First-principles data

TiNbSi4 in F222 by revTPSS → density of states within about 0.4 eV of the Fermi level 0.285 states/eV per atom
ordered TaW0.75Mo0.25 in No. 47, point defect Nb_Ta (next to 4 Mo and 4 W), substitution level 1/16 by PBEsol → density of states within about 0.4 eV of the Fermi level 0.761 states/eV per atom
TiMoAlN in No. 186, point defect W_Mo, substitution level 1/8 by mBEEF → density of states within about 0.4 eV of the Fermi level 0.568 states/eV per atom
Mn5Co6Ge in No. 71, point defect Ge_Mn^× (site 2 of 3), simulation box of 24 atoms by PBEsol → density of states within about 0.4 eV of the Fermi level 0.590 states/eV per atom, spin polarisation near the Fermi level 75.59 %, net spin moment of the cell 38.99 μB, largest spin moment on one atom 2.864 μB
ordered CdSn2Se0.5S2.5 in No. 38 by rev-vdW-DF2 → density of states within about 0.4 eV of the Fermi level 0.093 states/eV per atom, energy of mixing from CdSn2S3 and CdSn2Se3 in the I4/mmm structure 6.965 meV/atom
Mg8Ga2SnPb in I4/mmm by HSE06 → density of states within about 0.4 eV of the Fermi level 0.300 states/eV per atom
RuCuAl4 in P4/mmm, neutral Al-on-Cu antisite, under +0.75% of biaxial strain in the (001) plane, 24-atom cell by PBEsol → density of states within about 0.4 eV of the Fermi level 0.474 states/eV per atom
Ti4PdCu in P2/m by r2SCAN → density of states within about 0.4 eV of the Fermi level 0.667 states/eV per atom
A15 V3Pd by rMS-RPBEl → density of states within about 0.4 eV of the Fermi level 1.287 states/eV per atom
Bi3SeS3 in No. 11, point defect Te_Se, substitution level 1/4 by optB86b-vdW → density of states within about 0.4 eV of the Fermi level 0.269 states/eV per atom
B2 PdCu in Pm-3m by r2SCAN+D3(BJ)+SOC (remark: doubtful: the average over energy may be far from the value at the Fermi level itself, and can even change the other way) → density of states within about 0.4 eV of the Fermi level 0.973 states/eV per atom
Ca2LaIn9 in No. 123, point defect Hg_In (site 4 of 4), substitution level 1/18 by r2SCAN → density of states within about 0.4 eV of the Fermi level 0.469 states/eV per atom
Nb2WSi3C6 in No. 156 by HSE06 → density of states within about 0.4 eV of the Fermi level 0.204 states/eV per atom
Mo3VS6Se2 in No. 6, point defect Se_S^× (site 2 of 6), simulation box of 24 atoms by GFN1-xTB (tight binding) (remark: doubtful: it relaxed to a cell whose proportions differ from the given one's by over 8%) → density of states within about 0.4 eV of the Fermi level 0.532 states/eV per atom
Rh3Pt5 in C2 by WC → density of states within about 0.4 eV of the Fermi level 1.609 states/eV per atom
Au5Cu2InSn8 in No. 2, point defect Zn_Cu, substitution level 1/4 by SG4 → density of states within about 0.4 eV of the Fermi level 0.386 states/eV per atom
Sc2C in No. 164, point defect Sb_Sc, substitution level 1/18 by TM → density of states within about 0.4 eV of the Fermi level 0.757 states/eV per atom
ordered Cs0.25K0.75HfTe2 in No. 160 by HISS → density of states within about 0.4 eV of the Fermi level 0.388 states/eV per atom, energy of mixing from KHfTe2 and CsHfTe2 in the R3m structure 8.228 meV/atom
Li2Ni13Au5 in No. 12, intermediate defect pair by r2SCAN → density of states within about 0.4 eV of the Fermi level 0.973 states/eV per atom, spin polarisation near the Fermi level -67.92 %, net spin moment of the cell 8.331 μB, largest spin moment on one atom 0.707 μB
MnFeCoPt in No. 99 by r2SCAN → density of states within about 0.4 eV of the Fermi level 0.639 states/eV per atom, spin polarisation near the Fermi level -14.36 %, largest spin moment on one atom 3.556 μB
Ir2CoAl3 in No. 123 by PBEsol → density of states within about 0.4 eV of the Fermi level 0.283 states/eV per atom, spin polarisation near the Fermi level 7.25 %, largest spin moment on one atom 0.304 μB
ZrPd2Au in No. 139, point defect Cu_Pd, substitution level 1/16 by LDA → density of states within about 0.4 eV of the Fermi level 0.377 states/eV per atom
MgAuCu2 in No. 139 by r2SCAN+SOC → density of states within about 0.4 eV of the Fermi level 0.288 states/eV per atom
WSi4C5 in No. 156 by mBEEF → density of states within about 0.4 eV of the Fermi level 0.191 states/eV per atom